Calculated properties

Crystal	Case	Method	Remark	Energy of the vertical 0 → -1 charge transition level measured from the valence band edge of amorphous La2O3 [eV]	Structural relaxation energy after vertical charging, q = 0 to q = -1 [eV]	Energy of the vertical -1 → 0 charge transition level measured from the valence band edge of amorphous La2O3 [eV]	Structural relaxation energy after vertical charging, q = -1 to q = 0 [eV]	Mass-weighted structural difference between the equilibrium geometries in charge states 0 and -1 [amu^½ Å]
near-interface oxygen vacancy in a-La2O3/a-SiO2	a-La2O3 side, 2.4 Å from interface 1, site with 3 La nearest neighbors	DFT-HSE06	one site in one model; the glass itself may hold the carrier; this method missed its lab check; includes rebonding	4.91	0.59	3.62	0.70	6.0